{"compound": "interstitial H close to the a-SiO2/(-201)-oriented β-Ga2O3 interface", "system": "on the a-SiO2 side, 1.6 Å from interface 2, bonds: 1 O at charge +1, 1 Ga at charge -1", "method": "HISS", "remark": "one site in one model; the H stays a proton, with its electrons on the stack's own atoms; its depth differs with its charge; the same calculation in HSE06 missed its lab check", "Hubbard U of the defect level, U_eff, with q = 0 as the middle charge state [eV]": -4.47}
{"compound": "interstitial O atom in the vicinity of the a-Al2O3/a-In3GaZn2O8 interface", "system": "on the a-Al2O3 side, 1.3 Å from interface 1, bonds: 2 O at charge +2, 3 Al at charge -2", "method": "HSE06", "remark": "one site in one model; includes a wider rearrangement of the stack; the defect moves or rebonds away from this site; not converged with the cell's size; its depth differs with its charge; this method missed its lab check", "Hubbard U of the defect level, U_eff, with q = 0 as the middle charge state [eV]": 0.74, "Hubbard U of the defect level, U_eff, with q = -1 as the middle charge state [eV]": -0.78}
{"compound": "interstitial C atom in the vicinity of the a-Al2O3/a-InGaZn4O7 interface", "system": "amorphous Al2O3 side of interface 2, depth 2.0 Å, bound to 1 Al and 2 O in the +2 charge state, 2 Al and 1 O in the 0 state", "method": "TASK", "remark": "one site in one model; includes a wider rearrangement of the stack; not converged with the cell's size; the same calculation in HSE06 missed its lab check", "Hubbard U of the defect level, U_eff, with q = +1 as the middle charge state [eV]": -0.85}
{"compound": "N replacing O near the interface of SiO2 on the polar GaN surfaces", "system": "interface 1, GaN (0001) (Ga face)/amorphous SiO2, d = 5.8 Å into the SiO2, site bonded to 2 Si atoms", "method": "TASK", "remark": "one site in one model; the same calculation in HSE06 missed its lab check", "Hubbard U of the defect level, U_eff, with q = 0 as the middle charge state [eV]": 2.07}